DFT results

GGA-PBEsol run on MgHgS2(110) slab in P4/mmm, no. 123, thickness t = 10.9 Å finished: work function = 5.05 eV
GGA-PBEsol run on CsNbWO6 in Imma, no. 74, neutral vacancy on the Cs sublattice (V_{Cs}), 36 atoms per supercell, pure elements as reference finished: defect formation energy = 5.30 eV
r²SCAN run on moganite (silicon(IV) oxide), (001)-oriented surface, thickness t = 3.4 Å finished: mean distance to the nearest neighbour = 1.665 Å, distance between the film's outermost nuclei = 1.925 Å, shortest distance between two atoms = 1.643 Å
DFT-LDA run on TaSiC2 in P3m1, no. 156, Si-site vanadium, substituted fraction x = 1/9 (remark: doubtful: it includes the strain energy of another functional's geometry) finished: substitution energy = 0.08 eV
vdW-DF-C09 run on RuCuAl4 in I422, no. 97 finished: density of states within about 0.2 eV of the Fermi level = 0.493 states/eV per atom
GGA-PBEsol run on Sc3Al2N5 in C2/m, (100) surface, 13.3 Å film finished: ionization potential = 4.90 eV
rSCAN run on ThFe2 in Fd-3m, no. 227, Th-site Hf (Hf_{Th}), dopant: Hf, 25% finished: density of states within about 0.4 eV of the Fermi level = 1.068 states/eV per atom, spin polarisation near the Fermi level = -27.54 %, net spin moment of the cell = 14.73 μB, largest spin moment on one atom = 2.403 μB
GGA-PBEsol run on PbSiGe2 in P1, no. 1, neutral H at an interstitial site (H_{i}), 32 atoms per supercell, pure elements as reference (remark: doubtful: it includes the strain energy of another functional's geometry) finished: defect formation energy = 1.00 eV
r²SCAN run on SrMn2As2 in P-3m1, Ge substituting for As, 1 in 12 (remark: not the ground state; doubtful: it includes the strain energy of another functional's geometry) finished: substitution energy = 1.06 eV
GGA-PBE run on FeB-type TiSi in Pnma, (001) surface, 12.5 Å film finished: work function = 4.06 eV
GGA-PBEsol run on rock-salt zirconium(IV) carbide(110) slab in Fm-3m, no. 225, thickness t = 11.6 Å finished: mean distance to the nearest neighbour = 2.268 Å, distance between the film's outermost nuclei = 9.745 Å, shortest distance between two atoms = 2.189 Å
GGA-PBE run on Sn2Ge3Si3 in P1, no. 1, Ge-site P (P_{Ge}) (site 2 of 6), substituted fraction x = 1/12 (remark: doubtful: it includes the strain energy of another functional's geometry) finished: substitution energy = 0.31 eV
PET-OMat-S (machine-learned potential) run on InAlPAs in Pmm2, no. 25 finished: energy of formation = -0.38 eV per atom
DFT-LDA run on CsCl-type LiHg in Pm-3m, no. 221, neutral Li antisite on the Hg site (Li_{Hg}), 32-site supercell, μ_Hg at the Hg-rich limit (remark: doubtful: it includes the strain energy of another functional's geometry) finished: defect formation energy = 1.39 eV
GGA-PBEsol run on BaCdPF(100) slab in P4/nmm, no. 129, thickness t = 8.6 Å finished: electron affinity = 2.55 eV
GGA-PBEsol run on Nb2GeS in Imm2, (010) surface, 3.5 Å film finished: surface energy = 2.10 J/m²